r²SCAN predicts that the Hᵢ–Vac(Si) center in 4H-SiC (4H, q = -3, Cs symmetry) (remark: further local modes may be missing) has a bond length r(H–C) in the defect centre of 1.103 Å and a net integrated spin magnetization of 0 μB.